First-principles data

DFT (r2SCAN) predicts that the (0001) surface of Li2Zr3N4 in P63/mmc has a work function Φ of 2.19 eV. DFT (PBEsol) gives a (211) slab of cubic VRu3 intermetallic in Pm-3m, No. 221 a work function Φ of 4.56 eV. DFT (r2SCAN) gives the (001) surface of Ho2Pt in Pnma a work function Φ of 2.87 eV. DFT (r2SCAN) predicts that the (121) surface of TiAl4 in I4/m has a work function Φ of 4.13 eV. DFT (r2SCAN) predicts that a (10-14) slab of rhombohedral Ti2InN (titanium indium nitride) in R-3m, No. 166 has a work function Φ of 3.71 eV. DFT (r2SCAN) gives the (0001) surface of Au2In3 in P63/mmc a work function Φ of 3.76 eV. r2SCAN+D4 predicts that the (11-23) surface of WMo6 in R-3m has a work function Φ of 4.03 eV. DFT (r2SCAN) predicts that a (11-23) slab of rhombohedral NbC6 (niobium carbide) in R-3m, No. 166 has a work function Φ of 3.80 eV. DFT (r2SCAN) gives a (01-14) slab of trigonal Sc4Zr2Tc3Al3 intermetallic in P-3m1, No. 164 a work function Φ of 3.92 eV. DFT (r2SCAN) predicts that a (111) slab of cubic CuGe2 (copper germanide) in Fm-3m, No. 225 has a work function Φ of 4.59 eV. DFT (r2SCAN) gives a (131) slab of monoclinic Hf5MoN6 (hafnium molybdenum nitride) in C2/m, No. 12 a work function Φ of 2.30 eV. DFT (r2SCAN) gives a (0001) slab of trigonal NaNi6O12 (sodium nickel oxide) in P-31m, No. 162 a work function Φ of 7.10 eV. DFT (r2SCAN) gives a (0001) slab of rhombohedral Pt3Ga2 intermetallic in R-3m, No. 166 a work function Φ of 4.89 eV. DFT (r2SCAN) predicts that a (010) slab of orthorhombic MnRuSn intermetallic in Cmcm, No. 63 has a work function Φ of 4.80 eV. DFT (r2SCAN) predicts that the (10-10) surface of AgCd3 in P63/mmc has a work function Φ of 4.03 eV. DFT (r2SCAN) gives a (110) slab of tetragonal Li6Ag3Sn intermetallic in P4/mmm, No. 123 a work function Φ of 3.51 eV.